crystal; space group; system; functional; elastic constant C33 [GPa]; elastic constant C44 [GPa]
CdCl₂; R-3m, #166; in the CdBr₂ lattice; PBE+D3(BJ); 0.39; 1.93